Computed values

crystal  experimental value  method  result
I4/mmm La2O2Te(101) on P63/mmc Sc2O2S(0001)  -  r²SCAN+rVV10 with HSE06 band edges  barrier height for holes going from La2O2Te to Sc2O2S 1.70 eV; barrier height for electrons going from Sc2O2S to La2O2Te 1.08 eV
I41/a ZrGeO4(001) on I-43d Sc4C3(100)  -  r²SCAN+rVV10 with HSE06 band edges  barrier height for holes going from ZrGeO4 to Sc4C3 -4.53 eV; barrier height for electrons going from Sc4C3 to ZrGeO4 0.327 eV
Pnma YAlO3(001) on Pm-3m LaAlO3(110)  -  r²SCAN+rVV10 with HSE06 band edges  barrier height for holes going from YAlO3 to LaAlO3 -0.0622 eV; barrier height for electrons going from LaAlO3 to YAlO3 2.42 eV
B1 KF (100)/hexagonal BN (0001) heterojunction  -  r²SCAN+rVV10 with HSE06 band edges  barrier height for holes going from KF to BN -1.04 eV; barrier height for electrons going from BN to KF 1.84 eV
rhombohedral Sr2NBr (0001)/InSe (0001) [P6_3/mmc] heterojunction  -  r²SCAN+rVV10 with HSE06 band edges  barrier height for holes going from Sr2NBr to InSe -0.157 eV; barrier height for electrons going from InSe to Sr2NBr 1.60 eV
cubic Si (100)/cubic HfO2 (110) heterojunction  the interface of Si with HfO2: valence band offset = 2.5 eV (in size, film, internal photoemission), conduction band offset = 1.48 eV (HfO2's edge is the higher, high-k gate stack on Si)  r²SCAN+rVV10 with HSE06 band edges  barrier height for holes going from Si to HfO2 3.46 eV; barrier height for electrons going from HfO2 to Si -0.860 eV
I4/mcm TlInSe2(100) on P63/mmc InSe(0001)  -  r²SCAN+rVV10 with HSE06 band edges  barrier height for holes going from TlInSe2 to InSe 0.0102 eV; barrier height for electrons going from InSe to TlInSe2 -0.163 eV
high-temperature BaSiO3 (001)/monoclinic Ga2O3 (100) heterojunction  -  r²SCAN+rVV10 with HSE06 band edges  barrier height for holes going from BaSiO3 to Ga2O3 -0.185 eV; barrier height for electrons going from Ga2O3 to BaSiO3 2.11 eV
cubic PbSe (100)/cubic SnTe (100) heterojunction  -  r²SCAN+rVV10 with HSE06 band edges  barrier height for holes going from PbSe to SnTe -0.772 eV; barrier height for electrons going from SnTe to PbSe -0.716 eV
hexagonal BN (0001)/cubic Mg2Sn (111) heterojunction  -  r²SCAN+rVV10 with HSE06 band edges  barrier height for holes going from BN to Mg2Sn -3.95 eV; barrier height for electrons going from Mg2Sn to BN 1.53 eV
rhombohedral LaAlO3 (10-14)/orthorhombic GeSe (001) heterojunction  -  r²SCAN+rVV10 with HSE06 band edges  barrier height for holes going from LaAlO3 to GeSe -2.67 eV; barrier height for electrons going from GeSe to LaAlO3 1.25 eV
rhombohedral CaCN2 (01-12)/cubic Si (110) heterojunction, fit 2  -  r²SCAN+rVV10 with HSE06 band edges  barrier height for holes going from CaCN2 to Si -3.04 eV; barrier height for electrons going from Si to CaCN2 0.698 eV
Pnma YScO3(001) on R-3m Ba2NF(10-14)  -  r²SCAN+rVV10 with HSE06 band edges  barrier height for holes going from YScO3 to Ba2NF -1.89 eV; barrier height for electrons going from Ba2NF to YScO3 2.58 eV
cubic RuTe2 (100)/tetragonal MgH2 (100) heterojunction  -  r²SCAN+rVV10 with HSE06 band edges  barrier height for holes going from RuTe2 to MgH2 2.18 eV; barrier height for electrons going from MgH2 to RuTe2 -2.00 eV
I41/amd Mg2NF(001) on Fd-3m Ge(110), fit 3  -  r²SCAN+rVV10 with HSE06 band edges  barrier height for holes going from Mg2NF to Ge -2.04 eV; barrier height for electrons going from Ge to Mg2NF 0.963 eV
hexagonal CdSe (10-10)/orthorhombic SrCaSi (001) heterojunction  -  r²SCAN+rVV10 with HSE06 band edges  barrier height for holes going from CdSe to SrCaSi -1.61 eV; barrier height for electrons going from SrCaSi to CdSe -0.998 eV